Calculations on MnRuBr6 (space group C2/m) (on the lattice of CuRuBr6) with r²SCAN+rVV10 yield a magnetic moment of 0.8 Bohr magnetons per atom. With HSE06, we obtain for NpRu2 (space group Fd-3m) (remark: doubtful) a magnetic moment of 0.8 Bohr magnetons per atom. Calculations on Co2PdPt2 (space group #12) with PBEsol yield a magnetic moment of 1.0 Bohr magnetons per atom. With LDA+SOC, we obtain for UIrSi (space group Pnma) a magnetic moment of 0.2 Bohr magnetons per atom. With r2SCAN, we obtain for W4Mn3 (space group R-3m) (on the lattice of W4Mo3) a magnetic moment of 1.5 Bohr magnetons per atom. Calculations on Nb2Ru7Co (space group #156) with HSE06 yield a magnetic moment of 0.2 Bohr magnetons per atom. With rSCAN, we obtain for CrPt6P (space group P4/mmm) a magnetic moment of 0.5 Bohr magnetons per atom. Calculations on Co2AuCu2In (space group P3m1) with r2SCAN yield a magnetic moment of 0.5 Bohr magnetons per atom. Calculations on CrRuBr6 (space group C2/m) with r²SCAN+rVV10 yield a magnetic moment of 0.6 Bohr magnetons per atom. With r²SCAN-L, we obtain for MnIrCoGe (space group #216) a magnetic moment of 1.3 Bohr magnetons per atom. With LC-ωPBE, we obtain for ferric orthophosphate (FePO4) (space group #5) a magnetic moment of 0.0 Bohr magnetons per atom. With PBEsol+SOC, we obtain for Y2MnZrS6 (space group R3) (spins parallel) a magnetic moment of 0.5 Bohr magnetons per atom. Calculations on D019 Fe3Ge (collinear uudd ordering) with r2SCAN yield a magnetic moment of 0.0 Bohr magnetons per atom. As measured, Fe3Ge (Ni3Sn type (D019), P63/mmc) has a saturation moment per atom of 1.65 μB (extrapolated to 0 K). Calculations on VReSe2Te2 (space group #187) with r2SCAN yield a magnetic moment of 0.3 Bohr magnetons per atom. With r2SCAN, we obtain for Mn8O (space group #225) (remark: doubtful: the cell isn't fully relaxed) a magnetic moment of 3.3 Bohr magnetons per atom. With HSEsol, we obtain for SrCr2O5 (space group #11) a magnetic moment of 0.0 Bohr magnetons per atom. With LDA, we obtain for FePt3Cu2 (space group #123) a magnetic moment of 0.6 Bohr magnetons per atom. Calculations on ferric antimonate (FeSbO4) (space group #109) with vdW-DF yield a magnetic moment of 0.0 Bohr magnetons per atom. With TM, we obtain for FeRh4In5 (space group P4/mmm) (remark: doubtful) a magnetic moment of 0.2 Bohr magnetons per atom. With LDA, we obtain for LaMnSiN (space group #129) (magnetic ordering: ferromagnetic) a magnetic moment of 0.3 Bohr magnetons per atom. With HSE06, we obtain for Cr4ZrSe8 (space group #164) (magnetic moments reversed on every other (10-10) plane) a magnetic moment of 0.0 Bohr magnetons per atom. Calculations on HfMnIrRh (space group #216) with PBEsol yield a magnetic moment of 1.2 Bohr magnetons per atom. Calculations on PuIn3 (space group P4/mmm) (+2.4% biaxial strain in the (001) plane, other dimensions held) with PBEsol (remark: not the ground state) yield a magnetic moment of 0.0 Bohr magnetons per atom. With SCAN+rVV10, we obtain for Cd3Y4Fe2 (space group #10) (magnetic moments reversed on every other (010) plane) a magnetic moment of 0.0 Bohr magnetons per atom.